Calculations on fcc Au(111) (11.8 Å film) with revPBE+D3(BJ) (remark: doubtful: it includes the strain energy of another functional's geometry) yield a surface energy of 1.82 J/m². In experiments on Au (Fm-3m), the mean surface energy is 1.35 J/m² (solid-vapor interface).
Calculations on hexagonal LaCu₂(101̄1) [P6/mmm] (13.2 Å film) with MS2 (remark: doubtful: it includes the strain energy of another functional's geometry) yield a surface energy of 1.05 J/m².
Calculations on orthorhombic In₂TeS(100) [Pmn2₁] (4.2 Å film) with SevenNet-0 (machine-learned potential) yield a surface energy of 0.05 J/m².
Calculations on rhombohedral Pb₂SeTe(112̄0) [R3̄m] (4.4 Å film) with PET-OMat-S (machine-learned potential) yield a surface energy of 0.17 J/m².
Calculations on B1 InN(001) (9.3 Å film) with DFT (LDA) (remark: doubtful: it includes the strain energy of another functional's geometry) yield a surface energy of 1.07 J/m².
Calculations on trigonal PtSb₂(112̄0) [P3̄m1] (7.9 Å film) with PET-MAD-S 1.6 (machine-learned potential) yield a surface energy of 0.87 J/m².
With DFT-r2SCAN, we obtain for rhombohedral In₃Al₂P₂As₃(112̄0) [R3m] (4.1 Å film) a surface energy of 0.58 J/m².
With SevenNet-l3i5+D3(BJ) (machine-learned potential), we obtain for the (11-20) surface of WN2 [P-6m2] (4.3 Å film) a surface energy of 2.63 J/m².
Calculations on the (001) surface of MnS2 [Pa-3] (5.5 Å film) with MACE-MPA-0 (machine-learned potential) yield a surface energy of 0.67 J/m².
With PET-MAD-S 1.6 (machine-learned potential), we obtain for orthorhombic Ru₂Pt(001) [Immm] (12.2 Å film) a surface energy of 3.21 J/m².
Calculations on orthorhombic MgZnO₂(010) [Cmmm] (11.7 Å film) with rigid-ion Morse (force field) yield a surface energy of 2.92 J/m².
With DFT-PBE, we obtain for face-centered cubic Ru(111) (13.0 Å film) (remark: doubtful: it includes the strain energy of another functional's geometry) a surface energy of 2.49 J/m².
With DFT-r2SCAN, we obtain for trigonal Ta₂NbC₃(101̄0) [P3̄m1] (10.9 Å film) (remark: doubtful: it includes the strain energy of another functional's geometry) a surface energy of 3.40 J/m².
With DFT-PBEsol, we obtain for cubic YB₁₂(001) [Fm3̄m] (7.5 Å film) a surface energy of 3.98 J/m².
Calculations on rock-salt TaC(110) [Fm3̄m] (6.3 Å film) with MACE-MPA-0 (machine-learned potential) yield a surface energy of 2.73 J/m². Measurements on TaC (phase not stated) find a mean surface energy of 1.29 J/m² (1373 K).
Calculations on w-BN(112̄0) (12.8 Å film) with DFT-PBE yield a surface energy of 2.18 J/m².
Calculations on rhombohedral PbCdSeTe(112̄0) [R3m] (6.5 Å film) with PET-OMat-S (machine-learned potential) yield a surface energy of 0.15 J/m².
With DFT-PBE, we obtain for the (001) surface of MgO [Fm-3m] (17.0 Å film) a surface energy of 0.89 J/m². Measurements on it find a surface energy of 1.15 J/m² (rock-salt, (001) face).
With PET-OMat-S (machine-learned potential), we obtain for monoclinic NaNiO₂(100) (10.0 Å film) a surface energy of 1.06 J/m².
Calculations on CuAu-type NaBi(110) (12.0 Å film) with PET-OMAD-S (machine-learned potential) yield a surface energy of 0.35 J/m².
With MACE-MPA-0 (machine-learned potential), we obtain for the (11-20) surface of ZnSiN2 [P3m1] (9.1 Å film) a surface energy of 0.95 J/m².
Calculations on orthorhombic Ni₃Sn(100) [Pmmn] (10.5 Å film) with PET-OMat-S (machine-learned potential) yield a surface energy of 1.39 J/m².
With DFT (LDA), we obtain for the (0001) surface of Au2Cu [P-3m1] (13.4 Å film) a surface energy of 0.97 J/m².
With DFT-PBEsol, we obtain for cubic ThPdSn(110) [F4̄3m] (7.1 Å film) a surface energy of 1.48 J/m².
Calculations on fcc Pt(111) (20.6 Å film) with PBE+rVV10L (remark: doubtful: it includes the strain energy of another functional's geometry) yield a surface energy of 1.97 J/m². Experimentally, Pt (Fm-3m) has a mean surface energy of 2.28 J/m² (solid at melting point).
Calculations on rhombohedral NiAl(112̄0) [R3̄m] (8.1 Å film) with DFT (LDA) yield a surface energy of 2.09 J/m².
Calculations on the (0001) facet of geikielite (MgTiO₃) [R3̄] (4.7 Å film) with SevenNet-l3i5 (machine-learned potential) yield a surface energy of 1.52 J/m².
Calculations on trigonal NbWMo(112̄0) [P3m1] (4.5 Å film) with SevenNet-l3i5 (machine-learned potential) yield a surface energy of 2.53 J/m².
Calculations on fcc La(311) (10.8 Å film) with SevenNet-0 (machine-learned potential) yield a surface energy of 0.44 J/m².
Calculations on pyrite PdSe₂(100) (9.3 Å film) with PET-OMat-S (machine-learned potential) yield a surface energy of 0.20 J/m².
Calculations on orthorhombic RuIr(001) [Pmmn] (4.7 Å film) with rev-vdW-DF2 (remark: doubtful: it includes the strain energy of another functional's geometry) yield a surface energy of 4.06 J/m².
With PET-OMat-S (machine-learned potential), we obtain for cubic TiMoRe₂(110) [Fm3̄m] (4.4 Å film) a surface energy of 2.74 J/m².